DFT results

r2SCAN+rVV10 gives monoclinic SrN6 in No. 11 a modulus of elasticity in shear of 15 GPa and an elastic modulus of 41 GPa.